MgO<sub>5</sub>Te<sub>2</sub> (Pbcn, #60) was studied in B3LYP, where its theoretical least direct gap equals 3.88 eV.
In experiments on Hg3K2S8Sn2 (Aea2), the band gap is 2.4 eV (α, orthorhombic). Within DD-RSH-CAM with spin-orbit coupling, alpha-Hg<sub>3</sub>K<sub>2</sub>S<sub>8</sub>Sn<sub>2</sub> (r2SCAN+rVV10 optimized structure) is found to have a theoretical band gap of 2.80 eV.